optB88-vdW gives NiAs-type chromium antimonide a net spin moment of 1.37 μ_B/atom.